Calculated properties

[harmonic transition-state theory on rev-vdW-DF2] step Ru(acac)2(CO)2* → Ru(acac)2(CO)* + CO* on the (0001) face of ruthenium precovered by 13.2 Al atoms per nm², 1.59 nm² cell, acac: acetylacetonate (remark: this method missed its lab check on clean surfaces' barriers; the barrier may be far too high, as the path may not begin at the reactant's lowest pose; the surface itself rearranges; the search may have missed a lower arrangement of the layer; may be too fast, as any rise to the separated fragments isn't counted): log₁₀ of the surface reaction probability per collision from the gas phase at 300 °C = 0.0
[harmonic transition-state theory on r2SCAN+rVV10//rev-vdW-DF2] surface reaction Mo((CH3)3CN)2Cl2(a) → Mo((CH3)3CN)Cl2(a) + (CH3)3CN(a) on Mo(110) with a preadsorbed Si density of 11.4 nm⁻², A = 1.75 nm² (remark: the same calculation in rev-vdW-DF2 missed its lab check on clean surfaces' barriers; the barrier may be too high, as the path starts above the reactants' lowest state; the surface itself rearranges; may be too fast, as any rise to the separated fragments isn't counted): log₁₀ of the surface reaction probability per collision from the gas phase at 300 °C = 0.0